ωB97X run on ordered Zr0.75Hf0.25O2 (space group #121) finished: computed smallest direct gap = 11.02 eV